Simulation summary

With HSE06, we obtain for Mg2ZnO3 in P-6m2 (under biaxial strain of -1% in the (0001) plane) a calculated Eg (direct) of 4.232 eV. Calculations on CsRbSc2O4 in P-6m2 with AM05 yield an effective mass of electrons of 0.48 m_0. Calculations on K2PdCl3Br in Amm2 with PBEsol+DMFT yield a max. long-lived d moment (PM state) of 0.020 μB and a maximum instantaneous local moment of a d shell of 0.808 μB. With MACE-MPA-0 (machine-learned potential), we obtain for HfNi2P2 in P-3m1 a bulk elastic modulus of 157 GPa. Calculations on ZrSe2Br2 in C2/m with DD-RSH-CAM+SOC yield a calculated Eg (direct) of 2.539 eV. With r²SCAN+D3(BJ), we obtain for BiSb3S4TeSe in Cm a highest zone-center phonon frequency of the computed cell of 269.9 1/cm and a mixing energy relative to BiSb3S4Te2 and BiSb3S4Se2 in the Cm structure of 1.705 meV per atom. Calculations on Au6MgAl in Fm-3m with PBEsol yield a mean density of states in a window of roughly ±0.2 eV centred on EF of 0.304 states/eV per atom. Calculations on CuAu-I ordered In0.5Ga0.5As in P-4m2 (uniaxial ε_[001] = +3%, ε⊥ = 0) with r2SCAN (remark: doubtful: the differences between the cells may be largely numerical noise or rounding) yield a lowest optical phonon frequency at Γ (imaginary shown as negative) of 71.93 1/cm. Calculations on Ti7Mo in P4/mmm with LDA yield a mean density of states in a window of roughly ±0.2 eV centred on EF of 1.785 states/eV per atom. Calculations on Ga2SnS in I-42d with evGW@r²SCAN yield a calculated electronic band gap of 1.01 eV. With OFR2, we obtain for HfTiNbN3 in I4mm a mean density of states in a window of roughly ±0.2 eV centred on EF of 0.335 states/eV per atom. Calculations on CaF2-type PtAl2 (+2.4% axial strain in the [111] direction) with rev-vdW-DF2 yield a lowest optical phonon frequency at Γ (imaginary shown as negative) of 220.7 1/cm. Calculations on ScInSb2Se6 in Pm with r²SCAN+D3(BJ) yield an average volume per atom of 26.4 Å3/atom. Calculations on ordered Sn1.25Si0.75Pb in P3m1 with PET-MAD-S 1.6 (machine-learned potential) yield an enthalpy of formation of 0.25 eV atom⁻¹. Calculations on MgZn5S3Se3 in P3m1 ((0001) plane strained biaxially by +2.4%, remaining dimensions unchanged) with PBEsol yield a static dielectric constant ε0 of 9.8. With PET-OMat-S (machine-learned potential), we obtain for Zr2Ir3Ga2 in R-3m an average volume per atom of 17.8 Å3/atom.